{"formula": "orthorhombic V2AuS4", "sg": "Imm2", "case": "(100) surface plane, d_slab = 6.3 Å", "xc": "PBEsol", "density of electronic states g(E) within roughly 0.2 eV on either side of the Fermi level [states/eV per atom]": 0.403}
{"formula": "tetragonal Ta4FePt", "sg": "P4/mcc", "case": "(101) surface plane, d_slab = 7.9 Å", "xc": "SCAN+rVV10", "density of electronic states g(E) within roughly 0.2 eV on either side of the Fermi level [states/eV per atom]": 0.916}
{"formula": "tetragonal ThAsS", "sg": "P4/nmm", "xc": "r2SCAN", "density of electronic states g(E) within roughly 0.2 eV on either side of the Fermi level [states/eV per atom]": 0.321}
{"formula": "Ta3B2", "sg": "P4/mbm", "case": "(101) surface, 8.7 Å film", "xc": "HSE12s", "density of electronic states g(E) within roughly 0.2 eV on either side of the Fermi level [states/eV per atom]": 0.364}
{"formula": "rhombohedral BaAgZn2", "sg": "R3m", "xc": "HSE06", "density of electronic states g(E) within roughly 0.2 eV on either side of the Fermi level [states/eV per atom]": 0.478, "average band velocity magnitude at EF [10⁵ m/s]": 6.563}
{"formula": "Sc4InAl", "case": "(11-20) thin film, ~7 Å thick, outermost Al replaced by Ga", "xc": "LDA", "density of electronic states g(E) within roughly 0.2 eV on either side of the Fermi level [states/eV per atom]": 1.435}
{"formula": "tetragonal Ag5SF4", "sg": "I4/m", "case": "(110) surface plane, d_slab = 11.0 Å", "xc": "PBEsol", "density of electronic states g(E) within roughly 0.2 eV on either side of the Fermi level [states/eV per atom]": 0.447}
{"formula": "CmAs", "case": "(001) film, about 12 Å thick, with Er for the outermost Cm", "xc": "PBEsol+U", "density of electronic states g(E) within roughly 0.2 eV on either side of the Fermi level [states/eV per atom]": 0.788, "electron spin polarization in an energy window around EF [%]": -66.43, "maximum spin magnetic moment on a single atom [μB]": 6.693}